DFT results

bond-breaking step that turns adsorbed SiClF2 into adsorbed SiClF plus fluorine adatom on Co/Si-terminated CoSi2(110) by RPBE//rev-vdW-DF2 (remark: not checked against measurements) -> reaction energy (each species adsorbed separately) 0.31 eV
bond-breaking step that turns adsorbed RuCl2(CO) into adsorbed RuCl(CO) plus chlorine adatom on Al/Ru-terminated RuAl(110) by optB88-vdW//rev-vdW-DF2 (remark: this method puts whole depositions too far uphill) -> reaction energy (each species adsorbed separately) -0.16 eV
4H-SiC(0001):H (1 H per top Si), etch step (*C)3Si• + FNO(g) → (*C)3SiF + NO(g) (the dangling bond taking F from FNO), 0.98 nm² slab model by HSE06-D3(BJ)//r²SCAN+rVV10 (remark: not checked against measurements; on the hexagonally stacked one of this polytype's two terraces) -> reaction energy (from the separated reactants to the separated products) -3.86 eV, desorption energy of the gaseous product 0.11 eV
SiH3Cl(ads) → SiH3(ads) + Cl(ads) on Si-terminated TaSi2(10-12), N(CH3)2-precovered at 3.9 nm⁻², lateral cell area: 1.53 nm² by RPBE//rev-vdW-DF2 (remark: not checked against measurements; a pose with a barely broken bond is lower; an adsorbed state may be short-lived; the surface itself rearranges; the layer rearranges into a higher form than its reference, and a lower one may exist) -> reaction energy (each species adsorbed separately) 0.27 eV
the reaction N2H4* → NH2NH* + H* on Mo(110) precovered with 4.5 N(CH3)2 per nm², 1.12 nm² cell by rev-vdW-DF2 (remark: not checked against measurements; the layer rearranges into a higher form than its reference, and a lower one may exist) -> reaction energy (each species adsorbed separately) -1.31 eV
hexagonal MoSi2(10-11) surface reaction MoBr2(ad) + H(ad) → MoBr(ad) + HBr(ad) (Si termination) by RPBE//rev-vdW-DF2 (remark: this method puts whole depositions too far uphill) -> reaction energy (each species adsorbed separately) 0.98 eV
Zn(C2H5)2_ads + WOCl4_ads → Zn(C2H5)2Cl_ads + WOCl3_ads over W(110) by optB88-vdW//rev-vdW-DF2 (remark: this method puts whole depositions too far uphill; a bond is so stretched that an adsorbate may be little more than its pieces) -> reaction energy (each species adsorbed separately) 0.34 eV
AlH(CH3)2I* → Al(CH3)2I* + H*, Al/Cu-terminated θ-CuAl2(101) by optB88-vdW//rev-vdW-DF2 (remark: this method puts whole depositions too far uphill; a bond is so stretched that an adsorbate may be little more than its pieces; an adsorbate has partly split) -> reaction energy (each species adsorbed separately) 0.02 eV
elementary step HCHO* → HCO* + H* on CO-covered Ir(111) with 7.8 preadsorbed CO per nm², lateral cell area: 1.03 nm² by optB88-vdW//rev-vdW-DF2 (remark: not checked against measurements; the layer rearranges into a higher form than its reference, and a lower one may exist) -> reaction energy (each species adsorbed separately) -0.52 eV
H loss from BHN(C(CH3)(NCH3))(CH3)* to give BN(C(CH3)(NCH3))(CH3)* + H* on the Ru(10-11) facet by r²SCAN+rVV10//rev-vdW-DF2 (remark: not checked against measurements) -> reaction energy (each species adsorbed separately) -0.51 eV
amorphous SiOCN (hydrogen content 11 at.%, cell composition Si40O40N18C10H14), reaction Si-O + HCl → Si-Cl + H-O of one molecule with one Si-O bond, lowest identified by screening such bonds by PBE0-D3(BJ) on r²SCAN+rVV10 geometries (remark: the same calculation in r2SCAN+rVV10 missed its lab check on reaction energies; the glass is a bond-switching model) -> reaction energy (from the free gas and the empty glass, negative if favourable) -0.35 eV
organosilicate glass (SiCOH) with 25% of its bridges as Si-CH2-Si (Si32C16O48H32 model), reaction Si-C + CH3OH → Si-OCH3 + H-C of one molecule with one Si-C bond, scissile bond of 1.86 Å chosen to give a low-energy transition structure, attacked Si center bearing 3 O and 1 C, departing C bearing 2 H and 2 Si, angled 110°, 110° and 112° from that bond by r²SCAN+rVV10 (remark: this method missed its lab check on reaction energies; the glass is a bond-switching model) -> reaction energy (from the free gas and the empty glass, negative if favourable) -0.92 eV
five-coordinate site of α-AlF3(01-12), ligand transfer F* + BCl3 → Cl* + BFCl2, which hands Cl to a top Al atom (originally bonded to 5 F; already with 1 Cl in place of as many F), A = 1.92 nm² per surface cell by ωB97M-V//r²SCAN+rVV10 (remark: not checked against measurements; other bonds change too; the ligand ends on another atom) -> reaction energy (from the most strongly bound state found to the separated products) 1.16 eV
conversion of adsorbed H2O to adsorbed OH plus adsorbed hydrogen on Rh(211) covered beforehand by 1.7 hfac per nm², 1.78 nm² cell, hfac: hexafluoroacetylacetonate by rev-vdW-DF2 (remark: not checked against measurements; the layer rearranges into a lower form than its reference; the layer has a lower arrangement that the search missed; the search may have missed a lower arrangement of the layer) -> reaction energy (each species adsorbed separately) -0.08 eV
chlorine-passivated Si0.5Ge0.5(100)-2×1 surface with a single Cl bonded to every dimer atom, etch step (*Si)SiCl3 + *Ge-Cl → *Si-*Ge + SiCl4(g), where the two that stay were already bonded before the step (SiCl4 leaving, with a neighbour's Cl; once the site has reacted with 2 Cl2), cleaving the 2.46 Å bond of the Si initially bound to Cl (2.05, 2.05, 2.06 Å) and a second Si (2.46 Å), 1.22 nm² slab cell by rev-vdW-DF2//r²SCAN+rVV10 (remark: r2SCAN+rVV10 missed its lab check on desorption; includes the strain of a crowded layer; may include the relief of strain in an etched pit; one random arrangement of the alloy) -> reaction energy (to the separated products) -0.94 eV
the reaction PtF6* + Si* → PtF5* + SiF* on Pt(111) by rev-vdW-DF2 (remark: this method puts whole depositions too far uphill) -> reaction energy (each species adsorbed separately) -2.73 eV
x = 1.75 composition of a-SiOₓ modeled by Si40O70, reaction Si-Si + HCl → Si-Cl + H-Si of one molecule with one Si-Si bond, reaction at one typical bond 2.38 Å long, with 3 O and 1 Si around the attacked silicon and 3 O and 1 Si around the outgoing one, whose remaining bonds lie 107°, 108° and 118° from the reacting bond by r²SCAN+rVV10 (remark: this method missed its lab check on reaction energies; the glass is a bond-switching model) -> reaction energy (from the free gas and the empty glass, negative if favourable) 0.12 eV
reaction NiH(tmeda)Cl* + H* → Ni(tmeda)Cl* + H2* on Al-terminated Ni2Al3(10-11), tmeda: tetramethylethylenediamine by rev-vdW-DF2 (remark: this method puts whole depositions too far uphill) -> reaction energy (each species adsorbed separately) 0.78 eV
the reaction Si3H8* + F* → SiH3SiH2SiH2* + HF* on Si-terminated ZrSi2(021) (axes c < a < b) by r²SCAN+rVV10//rev-vdW-DF2 (remark: not checked against measurements; an adsorbed state has a lower form, perhaps behind a barrier; a pose with a barely broken bond is lower) -> reaction energy (each species adsorbed separately) 0.16 eV
amorphous GeO2, reaction Ge-O + NH3 → Ge-NH2 + H-O of one molecule with one Ge-O bond, lowest found in a search over such bonds by r²SCAN+rVV10 (remark: this method missed its lab check on reaction energies; a learned potential made the glass) -> reaction energy (from the free gas and the empty glass, negative if favourable) -0.88 eV
reaction Al(iPr-amd)Cl* → Al(iPr-amd)* + Cl* on Al-terminated NiAl(100), iPr-amd: N,N'-diisopropylacetamidinate by rev-vdW-DF2 (remark: this method puts whole depositions too far uphill) -> reaction energy (each species adsorbed separately) 0.05 eV
CH3N(CH3)CH2CHN(CH3)CH3* → CH3N(CH3)CHCH2* + N(CH3)2* on the Ni/Si-terminated NiSi(010) surface (b < a < c) by optB88-vdW//rev-vdW-DF2 (remark: not checked against measurements) -> reaction energy (each species adsorbed separately) -0.87 eV
Si(110), with one H on each top Si atom, etch step F2(g) → F (on a further H) + F (on a further Si), with the surface's Si-H parted, which frees HF (the first reaction of F2 near the Si-H end group's bond of (*Si)(*SiH)2SiH), 1.25 nm² cell by RPBE//r²SCAN+rVV10 (remark: not checked against measurements) -> reaction energy (from the separated reactants to the product) -6.34 eV
bare GaN(10-10), reaction H2O → OH* + H* (dissociative adsorption), 0.99 nm² cell by rev-vdW-DF2//r²SCAN+rVV10 (remark: not checked against measurements) -> reaction energy (from the separated reactants to the product) -1.92 eV, reaction energy (from the separated reactants to the product, at the best site found) -2.25 eV